interstitial hydrogen close to the interface of o-HfO2(100) with amorphous SiO2, depth 6.1 Å in o-HfO2 (from interface 2), 1 O neighbours at q = +1, 2 Hf neighbours at q = -1 by TASK (remark: one site in one model; shallow levels aren't counted; its depth differs with its charge) => stable charge state with the Fermi level at the VBM of orthorhombic HfO2 1 e, stable charge q for EF at the CBM of orthorhombic HfO2 -1 e